DFT results

Formula; Case; Functional; Result
aqueous species AuCl2(H2O)2⁺; square-planar geometry, singlet state; B3LYP-D4/C-PCM with no outer waters; "O–H bond length for the most positively charged H 0.978 Å; vibrational zero-point energy 140.3 kJ/mol; ligancy of Au 4"
aqueous-phase [Zr(C2H5NO2)(OH)2(H2O)4]2+; "distorted dodecahedral, singlet, ligand bound by 2 carboxyl O, protonated at amine N; ligand, in any protonation state: glycinate"; B3LYP-D4/C-PCM with no outer waters; "O–H bond length for the most positively charged H 0.971 Å; vibrational zero-point energy 546.8 kJ/mol; ligancy of Zr 8"